First-principles data

When HfO2:Fe (Pca2₁, 6.25% cation-site substitution, 1.56% of O sites vacant for charge balance) (unstressed, disorder represented by a single Hf30Fe2O63 quasirandom cell) is calculated with r²SCAN+rVV10, the tr(ε^S)/3 (static, relative) is 22.0, the static dielectric constant along the long a axis at fixed strain is 19.1, the low-frequency dielectric constant along [010], clamped cell is 23.1 and the static dielectric constant parallel to the polarization axis c at constant strain is 23.9.
When the reaction Al(PMe3)* + 3 F* → Al vacancy + AlF3(PMe3)(g) at a top Al atom (originally bonded to 4 F and 2 O) on amorphous AlOF (after surface restructuring, in a cell of 1.39 nm²) is calculated with HSE06-D3(BJ)//r²SCAN+rVV10 (remark: not checked against measurements; a state may be metastable; one site of one small amorphous model), the etch product desorption energy is 4.72 eV.
When the Pd–vacancy pair moving on the Co sublattice in fluorite-type CoSi2 (path: the lowest for long-range travel) is calculated with DFT (r2SCAN) (remark: not checked against measurements), the diffusion barrier is 2.60 eV, the activation volume for migration (positive when the barrier increases with pressure) is 2.4 Å³, the lowest slope of migration energy vs. tensile biaxial strain in the (001) plane among hop orientations is -88 meV/%, the highest slope of migration energy vs. tensile biaxial strain in the (001) plane among hop orientations is 67 meV/%, the (∂E_m/∂ε)_min over orientations, uniaxial stress along [100], tension positive is -64 meV/% and the largest (most positive) strain coefficient of the migration energy among orientations, under uniaxial tension along [100] is 32 meV/%.
We ran rev-vdW-DF2 on Br in place of one Ni atom 2.0 Å below the ferromagnetic Ni(111) surface and found that its z(Br) − z(top atoms of clean surface) is -2.02 Å, its Br displacement from the ideal lattice site is 0.03 Å, its shortest Br–Ni distance is 2.49 Å, its atoms-in-molecules (AIM) charge of bromine is -0.24 e, its change in the slab's magnetic moment is -1.5 μB and its maximum relaxation distance of any host atom is 0.19 Å.
When MoOCl4(ads) → MoOCl3(ads) + Cl(ads) on Mo(110) at a NH precoverage of 10.7 nm⁻² (simulation cell of 1.12 nm² in the surface plane) is calculated with harmonic transition-state theory on optB88-vdW//rev-vdW-DF2 (remark: the same calculation in rev-vdW-DF2 missed its lab check on clean surfaces' barriers; the layer rearranges into a higher form than its reference, and a lower one may exist; may be too fast, as any rise to the separated fragments isn't counted), the lg(k_fwd/s⁻¹) at 200 °C is 9.6, the lg(k_fwd/s⁻¹) at 300 °C is 10.1, the lg(k_fwd/s⁻¹) at 400 °C is 10.5 and the log10 γ (reaction probability per gas-phase collision with the surface, no blocking by the layer, 300 °C) is 0.0.
We ran DD-PBE0 on HSE06 geometries on V_C-V_Si in 4H-CSi in P63mc (4H polytype, charge -1, spin 1/2, on the quasi-cubic site of C and the quasi-cubic site of Si, about Cs symmetry, nucleus: Si with 4 C at 1.82 to 1.90 Å, 1.82 Å from the atom with the most spin, mean of 2 alike) (remark: the isotropic part lacks core polarization) and found that its ²⁹Si isotropic hyperfine coupling constant is 27.4 MHz and its ²⁹Si anisotropic hyperfine parameter b (with A∥ = a + 2b) is 0.62 MHz.
When wurtzite AlN doped with 16.7% Y on the cation sites (film orientation (0001), +1% biaxial strain, single quasi-random Al40Y8N48 supercell, mono-domain) is calculated with r²SCAN+rVV10 (remark: not checked against measurements), the elastic constant C11 is 306 GPa, the elastic constant C12 is 130 GPa, the elastic constant C13 is 115 GPa, the elastic constant C33 is 274 GPa and the elastic constant C44 is 101 GPa.
When adsorbed CO2 on β-Si3N4(0001) with surface densities of 6.0 nm⁻² OH and 6.0 nm⁻² NH (adsorbed without dissociation, 0.67/nm²) is calculated with r²SCAN+rVV10 (remark: not checked against measurements; the surface is metastable, as it has a lower form), the adsorption energy (negative if bound) is -0.31 eV.
When wurtzite Al0.67Sc0.33N doped with 8.33% La on the cation sites ((0001) epitaxial film, -3% biaxial strain, alloy modeled by one Al28Sc16La4N48 SQS) is calculated with r²SCAN+rVV10 (remark: not checked against measurements), the c-axis longitudinal speed of sound under open-circuit conditions is 8.49 km/s.
We ran transition-state theory on RPBE with r²SCAN+rVV10's prefactor on a single Cu self-adatom on Cu(100) under 1.5% biaxial compression (remark: not checked against measurements) and found that its Γ_hop per path in the easiest direction at 25 °C is 31000 s⁻¹, its Γ_hop per path in the easiest direction at 100 °C is 1.3e+06 s⁻¹, its Γ_hop per path in the easiest direction at 250 °C is 9.1e+07 s⁻¹ and its Γ_hop per path in the easiest direction at 400 °C is 9.6e+08 s⁻¹.
When polar orthorhombic (Pca21) HfO2 with N on 3.12% of the anion sites and F on 3.12% of the anion sites (stress-free, Hf32O60N2F2 cell) is calculated with DFT (LDA) (remark: not checked against measurements), the computed VBM–CBM gap (counting any defect levels) is 4.0 eV.
We ran RPBE//rev-vdW-DF2 on Ta((CH3)3CN)(N(CH3)2)(NH2) adsorbed on N-terminated ε-TaN(10-11) (remark: the same calculation in rev-vdW-DF2 missed its lab check) and found that its energy of formation from Ta(s), CH4(g), NH3(g) and H2(g) is 3.24 eV.
When monoclinic (P21/c) HfO2 with Ti on 6.25% of the cation sites (clamped to the polar phase's (001) plane at -1% biaxial strain, in its own lowest orientation, one quasi-random Hf30Ti2O64 cell) is calculated with r²SCAN+rVV10, the Z*(Ti), mean is 5.10 e, the Z*(Hf), mean is 5.17 e and the Z*(O), mean is -2.58 e.
When a gain peak (mostly the O-H stretch of OH bonded to Si) in the infrared difference spectrum (after less before, reacting groups only, field normal to the surface, 20 cm-1 line width) of the step O-H* + HfCl4 → O-HfCl3* + HCl on Si(100)-(2×1), with one OH and one H on each dimer, and every OH on the same side of the row (1.2 nm² cell) is calculated with r²SCAN+rVV10 (remark: not checked against measurements; this method's intensities are noisy on Si and Ge, and weak ones by twofold or more; the product may have lower forms), the IR band strength gained per cell, quoted for a single line with the same peak height is 1.1 km/mol.
We ran r²SCAN-D4/SMD//B3LYP-D4 on the GeH(GeH3)F-GeH3 + F⁻ reaction in water (Ge-Ge cleavage, Ge cluster model) (3 additional explicit water molecules, 1 M etchant, associative mechanism) (remark: this method missed its lab check) and found that its ΔG(separated reactants → reactant complex) at 25 °C is 35.0 kJ/mol, its ΔG for forming the first intermediate, an adduct, from the separate reactants at 25 °C is 19.5 kJ/mol, its TS3 free energy referenced to the free reactants (H transfer, 25 °C) is 111.2 kJ/mol and its free energy of the product complex with respect to the isolated reactants at 25 °C is 14.0 kJ/mol.
We ran r²SCAN+rVV10 on an isolated slab with 12 metal-atom layers built from bulk P21/c ZrO2 in the (010) orientation (uncovered surfaces) (remark: not checked against measurements) and found that its effective coordination number in cation layer 1 from the surface, averaged over both faces is 5.2, its effective coordination number in cation layer 2 from the surface, averaged over both faces is 6.5, its effective coordination number in cation layer 3 from the surface, averaged over both faces is 6.6, its effective coordination number in cation layer 4 from the surface, averaged over both faces is 6.7, its effective coordination number in cation layer 5 from the surface, averaged over both faces is 6.7 and its effective coordination number in cation layer 6 from the surface, averaged over both faces is 6.7.